perovskite potassium magnesium hydride; r²SCAN; ΔE for H2 release 1.13 eV per molecule; relative mass loss Δm/m_0 for the first H2 release step 0.76 %